1. reactant-complex minimum on the gas-phase potential energy surface for the protolysis TaCl5 + (CH3)3CNH2 → Ta((CH3)3CNH)Cl4 + HCl, calculated as a singlet: PW6B95-D3(BJ)//ωB97X-D3(BJ) (remark: not checked against measurements) relative enthalpy at 298 K (vs. separated reactants) -123.9 kJ/mol
2. product adduct of MoOCl3 and SiCl(OSiH3)3 resulting from the gas-phase reaction between MoOCl4 and Si(OSiH3)3, doublet; second reactant: a molecular model of an E′ centre, which is a threefold Si with an unpaired electron; surface modeled: silica: ωB97M-V//ωB97X-D3(BJ) (remark: not checked against measurements) relative enthalpy at 298 K (vs. separated reactants) -384.3 kJ/mol
3. exit-channel complex of the gas-phase Al(CH3)2Cl + Si2H6 → Al(SiH3)(CH3)2 + SiH3Cl silylation, calculated as a singlet: ωB97M-V//ωB97X-D3(BJ) (remark: not checked against measurements) relative enthalpy at 298 K (vs. separated reactants) 53.1 kJ/mol
4. an intermediate of the gas-phase ligand exchange Ti(N(CH3)2)2Cl2 + AlH3 → TiH(N(CH3)2)Cl2 + AlH2(N(CH3)2), singlet, with both the old and the new bonds: ωB97M-V//ωB97X-D3(BJ) (remark: not checked against measurements) relative enthalpy at 298 K (vs. separated reactants) -129.4 kJ/mol
5. reactant complex of the gas-phase abstraction Cu(iPr-amd) + Cl → Cu(CH3CH(CH2)NC(CH3)NCH(CH3)CH3) + HCl, doublet; iPr-amd: N,N'-diisopropylacetamidinate: PW6B95-D3(BJ)//ωB97X-D3(BJ) (remark: not checked against measurements) relative enthalpy at 298 K (vs. separated reactants) -331.6 kJ/mol
6. MoOF4···SiH3NHSiH3 precursor complex for gas-phase conversion to MoO(N(SiH3)2)F3 and HF, singlet; second reactant: a molecular model of an imide bridge; surface modeled: silicon nitride: PW6B95-D3(BJ)//ωB97X-D3(BJ) (remark: not checked against measurements) relative enthalpy at 298 K (vs. separated reactants) -62.7 kJ/mol
7. product complex of the gas-phase ligand exchange Ta((CH3)3CN)(N(CH3)2)3 + AlH3 → TaH((CH3)3CN)(N(CH3)2)2 + AlH2(N(CH3)2), calculated as a singlet: PBE0-D3(BJ)//ωB97X-D3(BJ) (remark: not checked against measurements) relative enthalpy at 298 K (vs. separated reactants) -179.4 kJ/mol
8. an intermediate of the gas-phase reaction Zr(N(CH3)2)4 + cyclo[OSiH2OSiH2] → Zr(OSiH2OSiH2N(CH3)2)(N(CH3)2)3, singlet, with both the old and the new bonds; second reactant: a molecular model of a siloxane ring of two Si; surface modeled: silica: ωB97M-V//ωB97X-D3(BJ) (remark: not checked against measurements) relative enthalpy at 298 K (vs. separated reactants) -132.1 kJ/mol
9. the reactant complex of the gas-phase abstraction WCl6 + SiCl3 → WCl5 + SiCl4, doublet: ωB97M-V//ωB97X-D3(BJ) (remark: not checked against measurements; strong spin-orbit coupling is left out) relative enthalpy at 298 K (vs. separated reactants) -11.5 kJ/mol
10. post-reaction complex of the ligand exchange MoOCl4 + Al(CH3)3 → MoO(CH3)Cl3 + Al(CH3)2Cl in the gas phase, calculated as a singlet: ωB97M-V//ωB97X-D3(BJ) (remark: not checked against measurements) relative enthalpy at 298 K (vs. separated reactants) -171.0 kJ/mol
11. reactant complex of the gas-phase ligand exchange MoOCl3 + SiH3N(CH3)2 → MoO(N(CH3)2)Cl2 + SiH3Cl, spin multiplicity 2: ωB97M-V//ωB97X-D3(BJ) (remark: not checked against measurements) relative enthalpy at 298 K (vs. separated reactants) -119.0 kJ/mol
12. post-reactive complex in the gas-phase abstraction reaction of H atoms with HfF4 to give HfF3 and HF, spin multiplicity 2: PW6B95-D3(BJ)//ωB97X-D3(BJ) (remark: not checked against measurements; strong spin-orbit coupling is left out) relative enthalpy at 298 K (vs. separated reactants) 64.2 kJ/mol
13. prereaction complex for the insertion AlF3(g) + SiF2(g) → Al(SiF3)F2(g), calculated as a singlet: PW6B95-D3(BJ)//ωB97X-D3(BJ) (remark: not checked against measurements) relative enthalpy at 298 K (vs. separated reactants) -44.7 kJ/mol
14. post-reaction complex of the ligand exchange HfF4 + AlCl3 → HfClF3 + AlCl2F in the gas phase, calculated as a singlet: r2SCAN-D4//ωB97X-D3(BJ) (remark: not checked against measurements) relative enthalpy at 298 K (vs. separated reactants) -155.1 kJ/mol
15. reactant complex of the gas-phase abstraction Ru(CH2CHCHCH2)(PhEt) + CH3 → Ru(cyclo[C(CHCH3)CHCHCHCHCH])(CH2CHCHCH2) + CH4, doublet; PhEt: ethylbenzene: ωB97M-V//ωB97X-D3(BJ) (remark: not checked against measurements) relative enthalpy at 298 K (vs. separated reactants) -8.0 kJ/mol
16. intermediate of the gas-phase ligand exchange Rh(CH2CHCHCH2)Cp + AlH3 → RhH(CH2CHCHCH2) + AlH2Cp, in the singlet state, with the new bonds and those yet to be cleaved: ωB97M-V//ωB97X-D3(BJ) (remark: not checked against measurements) relative enthalpy at 298 K (vs. separated reactants) -77.6 kJ/mol
17. intermediate of the gas-phase silylation Pt(MeCp)(CH3)3 + SiH2Cl2 → Pt(SiHCl2)(MeCp)(CH3)2 + CH4, singlet spin state, its reacting bonds limited to the old platinum–carbon and the new platinum–silicon: r2SCAN-D4//ωB97X-D3(BJ) (remark: not checked against measurements) relative enthalpy at 298 K (vs. separated reactants) 76.1 kJ/mol
18. reactant complex of the gas-phase reaction Hf(MeCp)2(CH3)2 + Si(OH)2(OSiH3)2 → Hf(OSi(OH)(OSiH3)2)(MeCp)(CH3)2 + MeCpH, singlet; second reactant: a molecular model of a geminal silanol; surface modeled: silica; MeCpH: 1-methylcyclopentadiene: PW6B95-D3(BJ)//ωB97X-D3(BJ) (remark: not checked against measurements) relative enthalpy at 298 K (vs. separated reactants) -35.8 kJ/mol
19. an intermediate of the gas-phase ligand exchange MoO2Br2 + AlI3 → MoO2BrI + AlBrI2, singlet, with both the old and the new bonds: PW6B95-D3(BJ)//ωB97X-D3(BJ) (remark: not checked against measurements) relative enthalpy at 298 K (vs. separated reactants) -49.4 kJ/mol
20. product complex of the gas-phase protolysis Ti(N(CH3)2)4 + HCl → Ti(N(CH3)2)3Cl + HN(CH3)2, calculated as a singlet: PBE0-D3(BJ)//ωB97X-D3(BJ) (remark: not checked against measurements) relative enthalpy at 298 K (vs. separated reactants) -136.0 kJ/mol
21. post-reaction complex of the ligand exchange GeCl4 + AlI3 → GeCl3I + AlClI2 in the gas phase, calculated as a singlet: PBE0-D3(BJ)//ωB97X-D3(BJ) (remark: not checked against measurements) relative enthalpy at 298 K (vs. separated reactants) -52.8 kJ/mol
22. reactant complex of the gas-phase ligand exchange MoO2F2 + SiH3N(CH3)2 → MoO2(N(CH3)2)F + SiH3F, calculated as a singlet: ωB97M-V//ωB97X-D3(BJ) (remark: not checked against measurements) relative enthalpy at 298 K (vs. separated reactants) -85.1 kJ/mol
23. product complex of the gas-phase protolysis Al(N(CH3)2)3 + HI → Al(N(CH3)2)2I + HN(CH3)2, calculated as a singlet: ωB97M-V//ωB97X-D3(BJ) (remark: not checked against measurements) relative enthalpy at 298 K (vs. separated reactants) -195.5 kJ/mol
24. the product complex of the gas-phase ligand exchange InF3 + Si2H6 → InHF2 + SiH3SiH2F, singlet: r2SCAN-D4//ωB97X-D3(BJ) (remark: not checked against measurements) relative enthalpy at 298 K (vs. separated reactants) -159.2 kJ/mol